crystal & case & functional & remark & share of the assigned vibration in the band [%] \\
\hline
bare Ru(0001) & band of the scissor of CH2 bonded to C and Ru (mixed with the antisymmetric deformation of CH3 bonded to Pt; C-C stretch of CH2 bonded to C and Ru; one mode per cell) at the reacting site after the step Pt(MeCp)Me3 → C9H15Pt* + H* (Pt(MeCp)Me3 dissociates at a C-H bond of the ring's methyl), 1.0 nm² cell & r2SCAN+rVV10 & the product may have lower forms & 52 \\
hydroxylated m-ZrO$_2$(001) with 7.5 bridging OH/nm² & band of the bend of OH bonded to Hf and two Zr (mixed with the bend of OH bonded to two Zr; the higher in wavenumber of 2 such; one mode per cell) at the reacting site after the step O-H* + HfCl4 → O-HfCl3* + HCl, 1.1 nm² supercell & r2SCAN+rVV10 & the product may have lower forms & 78 \\
clean Cu(111) & band of the rock of CH3 bonded to C (mixed with the C-C stretch of CH3 bonded to C; one mode per cell) at the reacting site after the step EtSH → SEt* + H* (EtSH dissociates at a bond to H), 0.9 nm² supercell & r2SCAN+rVV10 & the product may have lower forms & 46 \\
bare Mo(110) & band of the rock of CH3 bonded to Mo and Si (mixed with the rock of CH3 bonded to Si; the higher in wavenumber of 2 such; one mode per cell) at the reacting site before the step F* + SiMe3* → SiMe3F (earlier: SiMe3F dissociates at its bond to F), 1.1 nm² cell & r2SCAN+rVV10 & - & 61 \\
bare W(110) & band of the umbrella of CH3 bonded to N (mixed with the antisymmetric deformation of CH3 bonded to Si and W; 2 modes per cell) at the reacting site after the step SiMe3(NMe2) → SiMe3* + NMe2*, 1.1 nm² cell & r2SCAN+rVV10 & the product may have lower forms & 70 \\
amorphous InGaZnO4 with 6.9 OH per nm² & band of the antisymmetric W-F stretch of F bonded to W (the higher in wavenumber of 2 such; 2 modes per cell) at the reacting site after the step O-WF5* + H2O → O-WF4(OH)* + HF (earlier: WF6 binds at O-H and loses F as HF), 1.2 nm² cell & r2SCAN+rVV10 & one small patch, and a learned potential made the glass; the product may have lower forms; less sure, as it couples to atoms that were held & 76 \\
(101) surface of α-cristobalite SiO$_2$ with 4.9 Q³ silanols/nm² & band of the torsion of OH bonded to Si (mixed with the rock of CH3 bonded to C; the higher in wavenumber of 2 such; one mode per cell) at the reacting site after the step O-H* + SiMe3(NEt2) → O-SiMe2(NEt2)* + CH4, 1.6 nm² supercell & r2SCAN+rVV10 & the product may have lower forms & 40 \\